crystal; symmetry; system; functional; result
Cr5Ge3; I4/mcm, tetragonal; (100) facet, top layer Cr, then Ge; r²SCAN; Cr magnetic moment (topmost sites, within atomic spheres) 3.42 Bohr magnetons
rubidium tungstate; C2/m, monoclinic; electron trapped by its own lattice distortion; r²SCAN; "polaron stabilization energy 0.80 eV; trap level below the conduction band edge 2.32 eV; lattice distortion energy 1.52 eV; hopping activation energy E_a 0.46 eV"
rhombohedral Al4C3; R-3m; interstitial C; r²SCAN with HSE06 band edges; "N_unpaired (q = +4) 0.00; N_unpaired (q = +2) 0.00; N_unpaired (q = +1) 1; N_unpaired (q = 0) 0.00; N_unpaired (q = -1) 1; N_unpaired (q = -2) 0.00"
AgBaLaSe3; Cmcm, orthorhombic; (001) facet, top layer half a plane of BaAgSe, then Se, from the bulk band edges; r²SCAN+rVV10; CBM depth below vacuum 3.09 eV